When an O atom (bonded to 3 Ga; 3.68 Å from the defect) at an O vacancy holding two H (charge +2; as one H on metal and a hydroxyl; the missing O was bonded to 2 Ga and 2 Zn; nearest metals Ga at 1.8 Å, Zn at 2.6 Å, Zn at 2.9 Å, Ga at 3.0 Å and Zn at 3.1 Å) in amorphous gallium-zinc oxide (1:1 Ga:Zn) is calculated with DFT (r2SCAN) (remark: not checked against measurements; a learned potential made the glass; without the cell's charged background, about 0.2 eV higher per unit of positive charge; with the core hole its sign may differ), the initial-state O 1s binding-energy shift (relative to its element's mean in the defect-free film) is 0.36 eV and the initial-state O 1s binding-energy shift (relative to the same atom without the defect) is 0.11 eV. When w-ZnO ((0001) film at 0% biaxial strain, uniform polarization reversal through the layered hexagonal structure) is calculated with HSE06 on r2SCAN+rVV10 geometries (remark: not checked against measurements), the switching barrier is 286.3 meV per formula unit. We ran r2SCAN+rVV10 on OH adsorbed on bare hexagonal La2O3(0001) (coverage 0.83 per nm², intact) (remark: not checked against measurements) and found that its adsorption energy (negative if bound) is -1.57 eV. We ran optB88-vdW//rev-vdW-DF2 on the dissociation step *Rh(CH3)F5 → *RhF5 + *CH3 on the (111) facet of Rh (remark: the same calculation in rev-vdW-DF2 missed its lab check; a much lower path may exist) and found that its activation barrier from the adsorbed reactant is 1.35 eV. When C2H6* dissociation to C2H5* + H* over the hexagonal MoSi2(10-11) surface with Si termination is calculated with RPBE//rev-vdW-DF2 (remark: not checked against measurements), the reaction energy (each species adsorbed separately) is -0.04 eV. We ran ωB97M-V//ωB97X-D3(BJ) on the gas-phase dissociative ionization e⁻ + Ni(CO)2(NCMe) → Ni(CO)(NCMe)⁺ + CO + 2 e⁻ (NCMe: acetonitrile) (remark: not checked against measurements; far from the other functionals; the double hybrid and the other functionals disagree) and found that its thermochemical threshold energy at 0 K is 7.00 eV. When the gas-phase dissociation MoCpMe(CO)3 → MoCpMe(CO)2 + CO is calculated with B2GP-PLYP-D3(BJ)//ωB97X-D3(BJ) (remark: not checked against measurements), the bond dissociation energy at 0 K is 1.72 eV. When the rupture of the Si–N linkage of SiF3-NHSiH3, a molecular model of silicon nitride, by HF together with H3PO4 in aqueous medium (3 further explicit waters, etchant at 1 mol/L, its parts already together, associative path) is calculated with r2SCAN-D4/SMD//B3LYP-D4 (remark: this method missed its lab check), the Gibbs energy of the reactant complex relative to the separated reactants (25 °C) is 22.7 kJ/mol, the Gibbs energy of the first transition state relative to the separated reactants (Si-F forms and H transfer, 25 °C) is 22.7 kJ/mol, the Gibbs energy of the first intermediate relative to the separated reactants (adduct, 25 °C) is -3.0 kJ/mol, the Gibbs energy of the second transition state relative to the separated reactants (H transfer, 25 °C) is -5.8 kJ/mol, the Gibbs energy of the second intermediate relative to the separated reactants (adduct, 25 °C) is -22.4 kJ/mol and the Gibbs energy of the third transition state relative to the separated reactants (Si-O forms, 25 °C) is -16.0 kJ/mol. We ran rev-vdW-DF2 on the band of the C-H stretch of CH3 bonded to N (one mode per cell) at the reacting site after the step Si-H* + Hf(NEtMe)4 → Si-NEtMe* + HfH(NEtMe)3 on H-passivated Si(100)-2×1 surface made up of H–Si–Si–H dimers (1.2 nm² cell) (remark: the product may have lower forms) and found that its harmonic wavenumber is 2948 cm-1. We ran r2SCAN + T-matrix and Boltzmann transport on a substitutional Y impurity (Y(Ge)) in diamond-cubic Ge (Fd-3m) (charge -1, Y relaxed off the site, no free-carrier scattering, 1e20 defects/cm³) (remark: this method missed its lab check on dopants that give free carriers; rough, as an atom is too loosely held to be harmonic) and found that its lattice thermal conductivity at 200 K is 26.4 W/(m K), its lattice thermal conductivity at 400 K is 17.4 W/(m K) and its lattice thermal conductivity at 600 K is 13.3 W/(m K). When the reaction NH3(g) → 3/2 H2(g) + 1/2 N2(g) is calculated with rev-vdW-DF2 (remark: not checked against measurements), the electronic reaction energy is 0.84 eV, the reaction free energy with each gas at 1 bar (200 °C) is -0.01 eV, the reaction free energy with each gas at 1 bar (300 °C) is -0.12 eV and the reaction free energy with each gas at 1 bar (400 °C) is -0.24 eV. We ran PBEsol on r2SCAN geometries on the coherent twin on (111) whose composition plane is a cation layer in C1 Zr1 (Fm-3m) (remark: not checked against measurements) and found that its fault energy is 701 mJ/m². We ran optB88-vdW//rev-vdW-DF2 on the elementary step CH3C* → CH2C* + H* at the Co/Si-terminated (100) surface of CoSi (remark: the same calculation in rev-vdW-DF2 missed its lab check) and found that its activation barrier from the adsorbed reactant is 0.76 eV. We ran ωB97M-V/SMD//B3LYP-D4 on the second intermediate in the aqueous cleavage of the Ti-O bond of Ti(OH)2F-OTi(OH)3 (a cluster model of TiO2) by HF with H3O⁺ (3 further explicit waters, etchant at 1 mol/L, its parts already together, a path on which the metal first binds the new group; at this point: with the bond whole and a new group other than water on the metal) and found that its Ti-O Wiberg bond order (bond to the leaving group) is 0.40, its intrinsic atomic orbital charge on the central Ti is 1.58 e and its intrinsic atomic orbital charge on the leaving O is -0.78 e. When the gas-phase electron-impact dissociative ionization SeBr(NH2) + e⁻ → Br⁺ + Se(NH2) + 2e⁻ is calculated with CCSD(T)//ωB97X-D3(BJ) (remark: not checked against measurements), the thermochemical threshold energy at 0 K is 13.74 eV. When gaseous NH2 (name: amino radical) is calculated with r2SCAN-D4//ωB97X-D3(BJ), the adiabatic ionization energy is 11.08 eV. When an O vacancy holding one H (charge 0; as H on metal; the missing O was bonded to 1 In, 1 Ga and 1 Zn; nearest metals Ga at 1.8 Å, In at 2.1 Å, Zn at 2.5 Å, Ga at 2.9 Å and Zn at 3.1 Å) in non-crystalline In–Ga–Zn oxide with [In]:[Ga]:[Zn] = 1:2:1 is calculated with HSE06 on r2SCAN geometries (remark: not checked against measurements; a learned potential made the glass; it may ionize in a larger cell; this form is never the stable one in HSE06), the standard deviation of the whole ESR pattern from In, Ga and H hyperfine splittings is 247.5 mT, the standard deviation of the whole ESR pattern from In, Ga and H hyperfine splittings (without the nucleus that adds most) is 52.1 mT and the participation ratio of the spin (as a share of a cell of about 170 atoms) is 0.049. When P42/nmc tetragonal HfO2 containing 6.25% cerium on the metal sites (clamped to the polar phase's (111) plane at 0% biaxial strain, in its own lowest orientation, one quasi-random Hf30Ce2O64 cell) is calculated with DFT-LDA (remark: the same calculation in r2SCAN+rVV10 missed its lab check; functionals disagree widely), the mean static permittivity (at fixed strain) is 53.3, the static permittivity normal to the film (at fixed strain, with its fourfold axis at about 55° to the film's normal) is 55.2, the lowest principal static permittivity (at fixed strain) is 19.7, the middle principal static permittivity (at fixed strain) is 62.9 and the highest principal static permittivity (at fixed strain) is 77.2. We ran r2SCAN with spin–orbit coupling on Cs2Cu5Se4 (Cmcm) (r2SCAN structure, axes a < c < b) and found that its product ρλ of resistivity and mean free path (constant mean free path, along a) is 19.3 ×10⁻¹⁶ Ω m², its product ρλ of resistivity and mean free path (constant mean free path, along b) is 729 ×10⁻¹⁶ Ω m², its product ρλ of resistivity and mean free path (constant mean free path, along c) is 184 ×10⁻¹⁶ Ω m² and its product ρλ of resistivity and mean free path (constant mean free path, from the conductivity's mean over directions) is 51.3 ×10⁻¹⁶ Ω m². When HfCl4 adsorbed on a full inhibitor layer of benzaldehyde (bound by benzaldehyde → C7H5O* + ½ H2; 2.5 per nm²) on Ru (0001), bare (1.57 nm² cell) is calculated with r2SCAN+rVV10 (remark: not checked against measurements; the inhibitors move aside, over an unknown barrier), the molecular adsorption energy (negative if bound) is -1.31 eV. When the reaction C11H19O2* + H* → Hthd at a full inhibitor layer of 2,2,6,6-tetramethyl-3,5-heptanedione (enol) (bound by Hthd + OH* → C11H19O2* + H2O; 1.8 per nm²) on non-crystalline Al2O3 with 7.2 surface OH groups per square nanometer (1.11 nm² cell) is calculated with ωB97M-V//r2SCAN+rVV10 (remark: r2SCAN+rVV10 missed its lab check on layers' densities and losses; one patch of a glass that a learned potential made; the slab has a lower form), the reaction energy (to the adsorbed products) is 1.38 eV, the reaction energy (to the separated products) is 3.06 eV and the desorption energy of the gaseous product is 1.69 eV. We ran r2SCAN+rVV10 on the reaction Si-N + NH3 → Si-NH2 + H-N of one molecule with one Si-N bond in a-SiBCN containing 8 at.% H (Si28B24N54C8H10 cell) (at the bond with the lowest transition state found) (remark: barely checked against measurements; the glass is a bond-switching model; this glass's gap and easiest reactions may be those of defects; probably about 0.2 eV too low, to judge by coupled cluster on molecules) and found that its activation barrier (from the molecule's lowest state beside the bond) is 0.66 eV. We ran DFT (r2SCAN) on an O vacancy (charge +1; the missing O was bonded to 3 In and 1 Zn; nearest metals Zn at 1.9 Å, In at 2.1 Å, In at 2.2 Å, In at 2.8 Å and Zn at 3.0 Å) in non-crystalline In–Ga–Zn oxide with [In]:[Ga]:[Zn] = 5:1:3 (remark: not checked against measurements; a learned potential made the glass; it may ionize in a larger cell; this form is never the stable one in HSE06) and found that its standard deviation of the whole ESR pattern from In, Ga and H hyperfine splittings is 163.4 mT, its standard deviation of the whole ESR pattern from In, Ga and H hyperfine splittings (without the nucleus that adds most) is 37.6 mT and its participation ratio of the spin (as a share of a cell of about 170 atoms) is 0.095. When wurtzite Al0.67Sc0.33N doped with 8.33% Y on the cation sites ((0001) film at +3% biaxial strain, one quasi-random Al28Sc16Y4N48 cell) is calculated with DFT (r2SCAN) (remark: not checked against measurements), the lattice constant a is 3.429 Å and the lattice constant c is 4.818 Å. When the C-Mg pair (C(Si)–Mg(Si)) in α-quartz SiO2 (P3221) (charge -2) is calculated with DFT (r2SCAN) (remark: such values missed their lab check), the initial-state O 1s binding-energy shift from the perfect crystal (one atom 3.0 Å from the defect's centre) is -3.89 eV, the initial-state Si 2p binding-energy shift from the perfect crystal (one atom 3.2 Å from the defect's centre) is -1.32 eV, the initial-state O 1s binding-energy shift from the perfect crystal (one atom 3.3 Å from the defect's centre) is -1.84 eV, the initial-state Si 2p binding-energy shift from the perfect crystal (one atom 3.5 Å from the defect's centre) is -1.21 eV, the initial-state Si 2p binding-energy shift from the perfect crystal (one atom 3.6 Å from the defect's centre) is -2.58 eV and the initial-state Si 2p binding-energy shift from the perfect crystal (one atom 3.8 Å from the defect's centre) is -1.32 eV. We ran HSE06 on r2SCAN geometries on an H atom (neighbours Ga at 1.63 Å (which has 3 O), Zn at 1.84 Å (4 O); nearest O at 2.48 and 2.50 Å) at an O vacancy holding one H (charge -1; as H on metal; the missing O was bonded to 1 In, 1 Ga and 1 Zn; nearest metals In at 1.5 Å, Ga at 1.7 Å, Zn at 1.9 Å, Zn at 3.4 Å and Zn at 3.4 Å) in low-density a-InGaZnO4 (ρ = 5.24 g/cm³) (remark: such values missed their lab check, which had only other elements; a learned potential made the glass; metals trap two of the electrons, and in HSE06 such forms are almost never as stable as charge +1) and found that its quadrupole coupling C_Q of ²H is 0.048 MHz and its field-gradient asymmetry η is 0.56. We ran r2SCAN with semicore states on an O atom (bonded to 3 In at 2.06 to 2.13 Å) in am-In2O3 (defect-free, quenched sample 1) (remark: such values missed their lab check; a learned potential made the glass) and found that its quadrupole coupling C_Q of ¹⁷O is 4.34 MHz. We ran rev-vdW-DF2 on Ti(N(CH3)2)2Cp adsorbed on Al-terminated γ-TiAl(110) (remark: this method missed its lab check) and found that its formation energy (against Ti(s), CH4(g), NH3(g) and H2(g)) is 5.79 eV. We ran one-shot HSE06 on r2SCAN+rVV10 orbitals and geometries on a freestanding (011)-oriented monoclinic HfO2 (P21/c) thin film with a thickness of 8 cation layers (with 1 NH3 taken up on each face per 37 Å² cell) (remark: not checked against measurements; sensitive to the arrangement of H; the k-mesh can miss a band edge) and found that its electron affinity (from the bulk band edge, mean of both faces) is 1.15 eV. We ran scalar-relativistic r2SCAN on an isolated O⁰–Ta⁰ atom pair (lowest electronic state found) and found that its highest occupied orbital energy (0.2 Å apart) is -3.15 eV, its highest occupied orbital energy (0.25 Å apart) is -3.11 eV, its highest occupied orbital energy (0.3 Å apart) is -3.14 eV, its highest occupied orbital energy (0.35 Å apart) is -3.52 eV, its highest occupied orbital energy (0.4 Å apart) is -4.02 eV and its highest occupied orbital energy (0.45 Å apart) is -4.26 eV. We ran PBEsol + Landauer transport on the C54 TiSi2 (011) twin boundary with interstitial hydrogen (3.53 solute atoms per nm², with a the shortest axis and c the longest) (remark: the same calculation in r2SCAN missed its lab check on pure metals' clean boundaries) and found that its specific resistance added to the clean boundary's is -0.055 fΩ m², its specific resistance is 0.723 fΩ m², its mean electron reflection probability is 30.7 % and its Landauer conductance per area is 0.4242 ×10¹⁵ S/m². We ran LAK with a full core hole on r2SCAN geometries on an O atom (of a hydroxyl; neighbours Zn at 1.98 Å (which has 4 O), In at 2.17 Å (5 O), Zn at 2.33 Å (5 O); H at 0.996 Å; 1.0 Å from the defect) at interstitial H (charge +1; as a hydroxyl; nearest metals Zn at 2.5 Å, In at 2.6 Å, Zn at 2.6 Å, Zn at 2.6 Å and Zn at 2.6 Å) in amorphous indium-zinc oxide (1:3 In:Zn) (1 eV broadening, energy scale calibrated to ZnO's measured peak) (remark: such values missed their lab check; a learned potential made the glass) and found that its onset of the O K-edge absorption (where the cross-section reaches 0.25 Mb) is 533.57 eV, its centroid of the O K-edge absorption (over 528 to 548 eV) is 539.34 eV, its peak energy of the O K-edge absorption (1st of 2 peaks) is 535.2 eV and its peak energy of the O K-edge absorption (2nd of 2 peaks) is 539.0 eV.